| formula | space group | system | theory | remark | result |
|---|---|---|---|---|---|
| triclinic Ru3As10P2 | P-1, no. 2 | - | SevenNet-l3i5 (machine-learned potential) | - | E_form -0.25 eV per atom |
| rhombohedral ScIn3Te6 | R3, no. 146 | - | r2SCAN | - | crystallographic density Dx 5.938 g/cc; avg. NN distance rNN 2.916 Å; unit-cell edge length a 7.458 Å; lattice constant c 20.11 Å; ⟨dNN⟩ (Te site, 4-fold coordination) 2.982 Å |
| cubic Ba3GeO5 | P-43m, no. 215 | - | HSE06 | - | E_form -2.51 eV per atom |
| orthorhombic In2Ga4AlP7 | Imm2, no. 44 | - | r2SCAN | - | calculated minimum direct band gap 1.652 eV |
| tetragonal HfTi3Mo2Pt2 | I4mm, no. 107 | (110) plane strained biaxially by +2.4%, remaining dimensions unchanged | r2SCAN | - | wavenumber of the lowest-lying optical phonon at the Brillouin zone centre (negative if imaginary) 58.82 cm^-1 |
| tetragonal LaScS2 | P4/mmm, no. 123 | lattice fixed to that of LaYS2 | PBEsol | - | N(E) within ~0.2 eV of EF 0.689 states/eV per atom; mean Fermi speed 5.306 10⁵ m/s; orientationally averaged unscreened plasma frequency 5.368 eV; intraband plasma energy for polarisation parallel to the basal plane 5.362 eV; intraband plasma energy for polarisation parallel to the c axis 5.381 eV; orientation-averaged ρλ product 10.76 10⁻¹⁶ Ω m² |
| hexagonal WTaCu2 | P-6m2, no. 187 | lattice fixed to that of TiTaCu2 | optB88-vdW | - | N(E) within ~0.2 eV of EF 0.725 states/eV per atom; mean Fermi speed 4.406 10⁵ m/s |
| tetragonal TaPd | P4/nmm, no. 129 | (001)-plane biaxial strain: -3% | r2SCAN | - | wavenumber of the lowest-lying optical phonon at the Brillouin zone centre (negative if imaginary) 131.1 cm^-1 |
| Ti2Mo2CN3 | Imm2 | - | r2SCAN | - | crystallographic density Dx 7.147 g/cc; avg. NN distance rNN 2.088 Å; unit-cell edge length a 4.261 Å; unit-cell parameter b 4.298 Å; lattice constant c 8.669 Å; ⟨dNN⟩ (Mo site, 6-fold coordination) 2.171 Å |
| orthorhombic Y2Ir2Cu | Immm, no. 71 | -4.5% [010] uniaxial strain | LDA | - | N(E) within ~0.2 eV of EF 0.695 states/eV per atom |
| Cs2Sr2PAs | P4mm | - | r²SCAN+D3(BJ) | - | ⟨ε∞⟩ 5.380; isotropically averaged refractive index n(λ → ∞) 2.319 |
| rhombohedral ZnCN2 | R-3m, no. 166 | - | SCAN+rVV10 | doubtful | orientationally averaged effective hole mass (harmonic average) 0.849 m_0 |
| monoclinic Lu2CuAl3 | Cm, no. 8 | - | PBEsol | - | volume 18.7 Å³/atom |
| orthorhombic TiNbN2 | Pmma, no. 51 | - | r2SCAN | - | volume 10.1 Å³/atom |
| tetragonal YTiMoIr2 | I-4m2, no. 119 | - | MS-B86bl | - | E_form -0.58 eV per atom |
| tetragonal B2AsN | P-4m2, no. 115 | (001)-plane biaxial strain: +1.5% | GFN1-xTB (tight binding) | - | calculated minimum direct band gap 2.168 eV |
| monoclinic In4SSeTe4 | Pm, no. 6 | - | HSE06+D3(BJ) | - | calculated minimum direct band gap 0.413 eV |
| In7As2Sb5 | R3m | - | r2SCAN | - | unit-cell edge length a 4.549 Å; lattice constant c 78.00 Å; crystallographic density Dx 5.569 g/cc; avg. NN distance rNN 2.753 Å |
| rhombohedral MgMnC2O6 | R-3, no. 148 | (10-10)-plane biaxial strain: -1.5% | r²SCAN+rVV10 | - | magnetization M 0.50 μB per atom |
| monoclinic WTi4 | C2/m, no. 12 | - | HSE06 | - | N(E) within ~0.2 eV of EF 0.903 states/eV per atom; Voigt–Reuss–Hill shear modulus 60.08 GPa; E_Hill 158.2 GPa; VRH Poisson's ratio 0.317; speed of sound (longitudinal, polycrystalline) 5.487 km s⁻¹; polycrystalline shear wave velocity 2.843 km s⁻¹ |
| tetragonal RuCoGa2 | P4/mmm, no. 123 | - | r²SCAN+rVV10 | - | volume 12.5 Å³/atom |
| trigonal AlAg2InO4 | P-3m1, no. 164 | lattice fixed to that of ScAg2InO4 | SCAN | - | calculated minimum direct band gap 1.830 eV |
| rhombohedral CaMgBiI | R-3m, no. 166 | - | HSE06+D3 | - | wavenumber of the lowest-lying optical phonon at the Brillouin zone centre (negative if imaginary) 31.10 cm^-1 |
| tetragonal BaPd2Au4 | I4/mmm, no. 139 | - | WC | doubtful: it includes the strain energy of another functional's geometry | E_form -0.36 eV per atom |